1. tetraiodomethane (space group I-42m, no. 121): r2SCAN+D3(BJ) calculated band gap 1.10 eV